formula & case & method & remark & result \\
\hline
cubic boron arsenide & interstitial Zn, lowest-energy state along the hop path & DFT-PBEsol & not checked against measurements & triply degenerate eigenvalue of the elastic dipole tensor (q = +2, E$_F$ = E$_v$, > 0 for dilatation of the crystal) 14.2 eV \\
rock-salt titanium carbide & Mg-on-Ti substitution & RPBE & not checked against measurements & principal value of the isotropic elastic dipole tensor, P (positive = expansive) 4.5 eV \\
3C-gallium phosphide & Ga-on-P antisite, minimum-energy configuration at every charge state & DFT-r2SCAN & not checked against measurements & triply degenerate eigenvalue of the elastic dipole tensor (q = -2, E$_F$ = E$_v$, > 0 for dilatation of the crystal) 4.6 eV \\